Calculated properties

| Crystal | Symmetry | Case | Method | Remark | Result |
|---|---|---|---|---|---|
| LaRu$_{2}$Ge$_{2}$ | I4/mmm | r2SCAN structure | DFT-r2SCAN | - | a-axis ρ₀λ figure of merit in the constant-mean-free-path approximation 26.7 ×10⁻¹⁶ Ω m²; product of bulk resistivity and electron mean free path for current along c, with constant mean free path 10.6 ×10⁻¹⁶ Ω m²; ρλ (constant λ, from direction-averaged σ) 17.7 ×10⁻¹⁶ Ω m² |
| non-crystalline HfF$_{4}$ | - | reaction Hf(OCH3)* + F* + CH3OH(g) → Hf(OCH3)2* + HF(g) at a top Hf atom (originally bonded to 6 F), 1.39 nm² cell | ωB97M-V//r²SCAN+rVV10 | not checked against measurements; one site of one small amorphous model | ligand uptake energy (negative = exothermic) 0.05 eV |